r²SCAN predicts that NbAgGe2 [P4/nmm] has an a of 3.753 Å, a unit-cell edge length c of 9.532 Å, a density ρ of 8.558 g/cm3, an avg. NN distance r_NN of 2.702 Å and an average distance from Nb to its 12 nearest neighbors of 2.946 Å.

r²SCAN predicts that Ba substituting for Rb in RbKPdBr4 [Pmmm] (1 in 8) has an a of 4.406 Å, a b-axis length of 7.432 Å, a unit-cell edge length c of 7.569 Å, a mean distance between the dopant and its 8 nearest neighbours of 3.341 Å and an atomic volume change ΔΩ/Ω_0 of -1.266 %.

r²SCAN+SOC predicts that substitutional Y on the La site (YLa) (12-fold site) in La₂Zn₂Al₃ [Cmcm] (with 12.5% yttrium) has a density of electronic states g(E) within roughly 0.4 eV on either side of the Fermi level of 0.487 states/eV per atom.

HSE06 gives substitutional Bi on the Sr site (BiSr) in RaSrBr₄ [R3̄m] (1 out of 4) a net μ_spin per cell of 1 μ_B and a maximum atom-resolved spin moment of 0.480 μ_B.

HSE06+D3(BJ) predicts that substitutional Cl on the Se site (ClSe) (site 2 of 8) in Pt₅Se₈Te₂ [P3m1] (1 out of 32) has a density of electronic states g(E) within roughly 0.4 eV on either side of the Fermi level of 0.271 states/eV per atom.

vdW-DF3-opt2 predicts that the (110) surface of Ta5Mo4Pt [P4/mmm] (4.6 Å film) (remark: doubtful: it includes the strain energy of another functional's geometry) has a surface energy γ of 2.78 J m-2.

SevenNet-l3i5+D3(BJ) (machine-learned potential) predicts that a neutral vacancy on the Hf sublattice (VHf) in Hf₂Pt₂InBi [I4̄2d] (vs. pure elements, 24 atoms/cell) has a formation enthalpy of 2.81 eV.

revTPSS gives substitutional Sr on the Ba site (SrBa) in Ba₂AuSb [P4/mmm] (with 25% strontium) a density of electronic states g(E) within roughly 0.4 eV on either side of the Fermi level of 0.374 states/eV per atom.

N12 predicts that a neutral vacancy on the Co sublattice (VCo) in Fe₂CoAl₄ [I4/mmm] (vs. pure elements, 28 atoms/cell) (remark: doubtful: it includes the strain energy of another functional's geometry) has a formation enthalpy of 1.69 eV.

WC gives substitutional Zr on the Ta site (Zr_Ta) in TaVPd₆ [P4/mmm] (1 out of 4) (remark: doubtful: the average over energy may be far from the value at the Fermi level itself, and can even change the other way) a spin polarisation near the Fermi level of 82.09 %.

rSCAN gives YHf₂Zn₆ [P6/mmm] (remark: doubtful: the average over energy may be far from the value at the Fermi level itself, and can even change the other way) a density of electronic states g(E) within roughly 0.4 eV on either side of the Fermi level of 0.564 states/eV per atom.

BLYP gives CaZnAl [Imm2] (remark: doubtful: it includes the strain energy of another functional's geometry) an enthalpy of formation of -0.44 eV per atom.

PET-OMat-S (machine-learned potential) predicts that Ag₂Al₃ [R3̄m] has an enthalpy of formation of -0.05 eV per atom.

HSE06 predicts that a neutral Mo-on-vanadium antisite (Mo_V) in VMo₄Ge₃ [C2/c] (periodic cell with 32 atoms) has a density of electronic states g(E) within roughly 0.4 eV on either side of the Fermi level of 0.434 states/eV per atom.

r²SCAN gives substitutional Mn on the Ir site (MnIr) (14-fold site) in Zr₃Ir₄ [R3̄] (1 out of 16) a density of electronic states g(E) within roughly 0.4 eV on either side of the Fermi level of 0.584 states/eV per atom, a spin polarisation near the Fermi level of 1.23 %, a net μ_spin per cell of 5.887 μ_B and a maximum atom-resolved spin moment of 4.098 μ_B.

optB88-vdW predicts that a (112̄0)-oriented Hf₄InGaN₂ surface [P6̄m2] (8.0 Å thin film) (remark: doubtful) has a density of electronic states g(E) within roughly 0.2 eV on either side of the Fermi level of 0.536 states/eV per atom.